Task: estimate the r2SCAN result for an O atom (bonded to 1 In, 1 Ga and 1 Zn; to 2 In, 1 Ga and 1 Zn without the defect; 1.97 Å from the defect) at an O vacancy (charge +2; the missing O was bonded to 1 Ga and 3 Zn; nearest metals Ga at 1.8 Å, Zn at 2.0 Å, Zn at 2.2 Å, Zn at 2.7 Å and In at 3.6 Å) in amorphous In-Ga-Zn oxide (In:Ga:Zn = 2:1:2) (remark: such values missed their lab check; a learned potential made the glass).
Answer: quadrupole coupling C_Q of ¹⁷O 4.39 MHz and field-gradient asymmetry η 0.46

Q: What does LAK on r2SCAN geometries give for an O atom (bonded to 2 In, 1 Ga and 1 Zn; to 1 Ga and 2 Zn without the defect; 3.49 Å from the defect) at an O vacancy (charge 0; the missing O was bonded to 1 In, 1 Ga and 2 Zn; nearest metals Ga at 1.7 Å, In at 1.9 Å, Zn at 2.0 Å, Zn at 2.6 Å and Ga at 2.8 Å) in amorphous multicomponent oxide with In, Ga and Zn cations in a mole ratio of 2:1:3 (remark: such values missed their lab check; a learned potential made the glass; it may ionize in a larger cell)?
A: The quadrupole coupling C_Q of ¹⁷O is -2.35 MHz.

Task: estimate the LAK on r2SCAN geometries result for an O atom (bonded to 2 Ga and 1 Zn; 3.65 Å from the defect) at interstitial H (charge +1; as a hydroxyl; nearest metals Zn at 2.3 Å, Ga at 2.5 Å, Zn at 2.6 Å, Ga at 2.7 Å and Zn at 3.4 Å) in am-InGaZnO4 (remark: such values missed their lab check; a learned potential made the glass).
Answer: quadrupole coupling C_Q of ¹⁷O 4.53 MHz

Task: estimate the LAK on r2SCAN geometries result for an O atom (bonded to 4 In; 3.12 Å from the defect) at interstitial H (charge -1; as a hydroxyl; nearest metals In at 2.6 Å, In at 2.7 Å, In at 2.8 Å, In at 2.9 Å and In at 2.9 Å) in am-In2O3 (remark: such values missed their lab check; a learned potential made the glass; it may ionize in a larger cell; metals trap two of the electrons, and in HSE06 such forms are almost never as stable as charge +1; includes a lasting rearrangement of the glass).
Answer: quadrupole coupling C_Q of ¹⁷O 2.13 MHz